Computed values

Crystal & Symmetry & Case & Method & Result & experiment \\
\hline
Al2SeS & P-6m2 & +3% biaxial strain in the (0001) plane & r2SCAN+D4 & theoretical band gap 1.4 eV & - \\
LiScS2 & R-3m & - & PBEsol & volume 17 Å³ per atom & - \\
CSiGe$_{2}$ & R3m & - & GFN1-xTB (tight binding) & volume 18 Å³ per atom & - \\
Li$_{5}$TaO$_{5}$ & C2/m & -1.6% uniaxial deformation along [100] & PBE & lattice constant a 9.663 Å; lattice constant b 4.040 Å; lattice constant c 5.845 Å; density 4.534 g/cm³; mean distance to the nearest neighbour 1.966 Å; shortest distance from Ta to its first shell of neighbours 1.990 Å & - \\
SiSn & P6$_{3}$/mmc & - & PBEsol & density of states within about 0.2 eV of the Fermi level 0.522 states/eV per atom; mean Fermi velocity 10.55 10⁵ m/s; energy relative to the R3m structure 171.6 meV/atom & - \\
anatase TiO$_{2}$ & I4$_{1}$/amd & - & PBE & theoretical band gap 2.1 eV & band gap = 3.3 eV (anatase, approximate value) \\
Li$_{3}$Co$_{4}$O$_{4}$F$_{3}$ & I4/mmm & under biaxial strain of +2% in the (001) plane & PBE & net moment 0.9 μB per atom & - \\
Ga$_{3}$PSb$_{2}$ & Imm2 & - & LDA & volume 25 Å³ per atom & - \\